{"compound": "thermal ALD of Rh on Rh(111) from Rh(EtCp)(cod), then NH3, then H2", "system": "doses: 10 Pa for 2 s then 100 Pa for 10 s then 100 Pa for 10 s, with 5 s purges, cod: 1,5-cyclooctadiene", "method": "a mean-field microkinetic model on optB88-vdW//rev-vdW-DF2 (worse than guessing on published processes)", "remark": "this model missed its lab check; the model has no sink for the precursor's carbon, so any that stays limits growth; no growth of Rh, with solid C favoured; that may be false, as this functional puts deposition too far uphill", "net Rh GPC at 200 °C [atoms/nm²]": 0.00}
{"compound": "thermal ALD of RhSi on Si-terminated MnP-type RhSi(011) (axes b < a < c) from Rh(C2H4)2Cp, then SiCl4, then H2", "system": "doses: 10 Pa for 2 s then 100 Pa for 10 s then 100 Pa for 10 s, with 5 s purges", "method": "a mean-field microkinetic model on rev-vdW-DF2 (worse than guessing on published processes)", "remark": "this model missed its lab check; the model has no sink for the precursor's carbon, so any that stays limits growth; no growth of RhSi; that may be false, as this functional puts deposition too far uphill", "net Rh GPC at 100 °C [atoms/nm²]": 0.00, "net Si GPC at 100 °C [atoms/nm²]": 0.00, "net Rh GPC at 200 °C [atoms/nm²]": 0.00, "net Si GPC at 200 °C [atoms/nm²]": 0.00}